{"compound": "In2HfS3", "space_group": "P21/m", "method": "HSE06", "calculated energy band gap [eV]": 0.39}
{"compound": "Al₃AuNb₂ (101̄0) surface", "space_group": "P6₃/mmc", "method": "r2SCAN+rVV10", "surface energy σ [J m⁻²]": 2.26}
{"compound": "Ag₃KSeTe", "space_group": "P1̄", "method": "HSE06", "calculated energy band gap [eV]": 0.75}
{"compound": "BiAsO4", "space_group": "I41/a", "method": "Boltzmann equation in r2SCAN", "proportion of κL due to wave-like phonon tunnelling at room temperature (Boltzmann equation, r2SCAN) [%]": 12.94, "highest-to-lowest directional ratio of lattice thermal conductivity κl at room temperature obtained by solving the BTE with r2SCAN force constants": 1.44, "lattice contribution to the thermal conductivity along the least conducting axis at room temperature, calculated by solving the BTE with the r²SCAN functional [W/(m K)]": 2.00, "mean relative phonon linewidth at room temperature (BTE, r2SCAN) [%]": 2.66, "direction-averaged lattice contribution to the thermal conductivity at room temperature from Boltzmann transport theory at the r2SCAN level [W/(m K)]": 2.59}
{"compound": "Ti2VMo2", "space_group": "R-3m", "method": "r2SCAN+rVV10", "formation energy from the elements [eV atom⁻¹]": -0.07}
{"compound": "SSiTh₂", "space_group": "I4₁/amd", "system": "pair: S Si", "method": "PET-MAD, in a cluster expansion on structures that the potential relaxed and DFT didn't", "ordering energy from an MLIP-based cluster expansion [meV per atom]": 23}
{"compound": "Li2CdSnS4", "space_group": "Pmn21", "system": "(230) surface", "method": "r2SCAN+rVV10", "surface energy σ [J m⁻²]": 0.43}
{"compound": "BiLiSr", "space_group": "Pnma", "method": "a fit to the RPA's screening (on r2SCAN's bands)", "range-separation parameter μ [Å⁻¹]": 1.11}